Within r²SCAN, the Si_B–Mg_B center in zinc-blende BN (charge state 0) (remark: such values missed their lab check) is found to have an initial-state N 1s binding-energy shift from the perfect crystal (one atom 1.1 Å from the defect's centre) of -1.06 eV, an initial-state N 1s binding-energy shift from the perfect crystal (mean over 2 atoms 2.1 Å from the defect's centre) of 0.42 eV, an initial-state N 1s binding-energy shift from the perfect crystal (mean over 2 atoms 2.2 Å from the defect's centre) of -1.58 eV, an initial-state N 1s binding-energy shift from the perfect crystal (one atom 2.9 Å from the defect's centre) of 0.34 eV and an initial-state N 1s binding-energy shift from the perfect crystal (one atom 3.0 Å from the defect's centre) of -1.80 eV.